According to PET-OMat-S (machine-learned potential), Al3P2As (P3m1) has an elastic constant C44 of 38.51 GPa.
According to HSE06, monoclinic Ge2SiN4 (Pm, monoclinic) (+1% uniaxial deformation along [010]) has a theoretical smallest direct gap of 4.727 eV.
At the revPBE level, trigonal Y2Ag2MgSn (P3m1, trigonal) shows a density of states within about 0.2 eV of the Fermi level of 0.858 states/eV per atom.
At the PW91 level, rhombohedral CdMn4S5 (R-3m, rhombohedral) (+1.5% isotropic strain within the (0001) plane) shows a magnetic moment of 1.8 μB/atom.
At the PET-OMAD-S (machine-learned potential) level, Sn5SiGe6 (P31m) (+3% shear strain between [1-100] and [11-20]) shows an energy relative to the unstrained cell of 1.947 meV/atom and a shear stress of 0.769 GPa.
According to r2SCAN0, trigonal Mg2STe (P3m1, trigonal) has a theoretical band gap of 3.4 eV.
At the GFN1-xTB (tight binding) level, trigonal TiS2 (P-3m1, trigonal) (+2.25% uniaxial deformation along [11-20]) (remark: doubtful: it relaxed to a cell whose proportions differ from the given one's by over 8%) shows a theoretical band gap of 0.0 eV. Measurements on unstrained TiS2 (C6 (CdI2 type), P-3m1) find an optical gap of 0.7 eV (298 K, near-stoichiometric, slightly Ti-rich).
According to r2SCAN, rhombohedral ScInGa2O6 (R3, rhombohedral) (+2.4% isotropic strain within the (0001) plane) has a theoretical smallest direct gap of 2.932 eV.
According to SevenNet-0 (machine-learned potential), tetragonal MgIn2O4 (I4/mmm, tetragonal) has a formation energy of -1.5 eV/atom.
According to MACE-MPA-0 (machine-learned potential), trigonal Nb6WC2N5 (P3m1, trigonal) (+0.5% isotropic strain within the (0001) plane) has an energy relative to the unstrained cell of 1.004 meV/atom and a mean in-plane stress, positive in tension of 2.918 GPa.
According to PBEsol, trigonal TiSi3C4 (P3m1, trigonal) (under 4.5 GPa pressure) has a change in volume of -2.076 %.
At the PET-OMat-S (machine-learned potential) level, tetragonal CoNiCuAl3 (P4mm, tetragonal) shows a formation energy of -0.5 eV/atom.
According to PET-MAD-S 1.6 (machine-learned potential), hexagonal InGaO3 (P63/mmc, hexagonal) (+1.6% biaxial strain in (0001), no Poisson relaxation) has an energy relative to the unstrained cell of 7.806 meV/atom and a mean in-plane stress, positive in tension of 6.536 GPa.
At the rigid-ion Morse (force field) level, ilmenite-type ZnSnO3 (R-3, rhombohedral) (+1% isotropic strain within the (0001) plane) shows a volume of 11 Å³/atom.
At the PBE level, monoclinic TiGe3O8 (C2/m, monoclinic) (using the SnGe3O8 cell parameters) shows an electron effective mass of 1.08 m_e.
At the PBEsol level, trigonal Ga3N2P (P3m1, trigonal) (-1% isotropic strain within the (0001) plane) shows a volume of 14 Å³/atom.
At the Stillinger-Weber (force field) level, Cd5ZnS3Se3 (P3m1) (+1% biaxial strain in the (0001) plane, other dimensions held) shows an energy relative to the unstrained cell of 2.384 meV/atom and a mean in-plane stress, positive in tension of 1.487 GPa.
According to PBE, monoclinic BaCaCd4Sb4 (P2/m, monoclinic) (+1.5% uniaxial deformation along [010]) has a volume of 32 Å³/atom.
According to PBE, an ultrathin sheet of HfVSSe3 has a magnetic moment of 0.2 μB/atom.
At the PBEsol level, trigonal RuRhCo2 (P3m1, trigonal) shows a formation energy of 0.1 eV/atom.
According to PBE, rhombohedral Y3InN4 (R-3m, rhombohedral) (-1.2% isotropic strain within the (0001) plane) has a lattice constant a of 3.416 Å, a lattice constant c of 33.36 Å, a density of 6.465 g/cm³, a mean distance to the nearest neighbour of 2.406 Å, a shortest distance from Y to its first shell of neighbours of 2.391 Å and a longest distance from Y to its first shell of neighbours of 2.438 Å.
According to PBE, orthorhombic TaNbP2 (Imm2, orthorhombic) has a formation energy of -1.0 eV/atom.
At the PBE level, GaAl2N3 (P3m1) (+1% uniaxial strain along [0001]) (remark: doubtful) shows a hole mass (harmonic mean over directions) of 0.552 m_e.
At the MACE-MPA-0 (machine-learned potential) level, monoclinic Pt4Pd3NiSi8 (Pm, monoclinic) (+2% isotropic strain within the (001) plane) shows an energy relative to the unstrained cell of 9.261 meV/atom and a mean in-plane stress, positive in tension of 4.898 GPa.
At the PBE+U level, LiNiInF6 (P-31c) shows a volume of 12 Å³/atom.
According to PBE+U, monoclinic Na3V3CrO8 (C2/m, monoclinic) has a lattice constant a of 10.49 Å, a lattice constant b of 5.960 Å, a lattice constant c of 6.529 Å and a β of the conventional cell of 122.4 °.
According to PBEsol, trigonal Mg2Cd3Zn3O8 (P3m1, trigonal) (-1.2% uniaxial deformation along [0001]) (remark: doubtful: the gap is so narrow that the bands may be inverted) has an electron effective mass of 0.13 m_e.
According to PBE, scheelite-type CaWO4 has a lowest optical phonon at the zone centre (negative if imaginary) of 80.45 cm⁻¹, a mean electronic relative permittivity of 3.758, a long-wavelength refractive index (mean over directions) of 1.939 and a birefringence (extraordinary less ordinary index) of 0.017. Measurements on CaWO4 (I41/a) find an electronic permittivity of 3.4 (in the basal plane), a refractive index of 1.92 (at 430 nm) and a size of the birefringence of 0.017 (scheelite, single crystal, natural gem mineral).
At the MACE-MPA-0 (machine-learned potential) level, monoclinic AlGa3Sb3As (Cm, monoclinic) shows a lowest optical phonon at the zone centre (negative if imaginary) of 48.10 cm⁻¹.
According to PBEsol, cubic BaZrO3 (using the SrZrO3 cell parameters) has a bulk modulus of 194 GPa.
At the PET-MAD-S 1.6 (machine-learned potential) level, tetragonal TlYGe2N4 (I-4, tetragonal) shows a volume of 14 Å³/atom.
According to MACE-MPA-0 (machine-learned potential), KYCo2O6 (P4/mmm) has a volume of 11 Å³/atom.